Computed values

When cubic Ca₃AsSb in Pm3̄m is calculated with r²SCANh, the computed smallest direct gap is 1.421 eV. When orthorhombic W₂MoS₉ in Cmmm (external pressure of 2 GPa) is calculated with GFN1-xTB (tight binding), the density of states within about 0.4 eV of the Fermi energy is 0.488 states/eV per atom.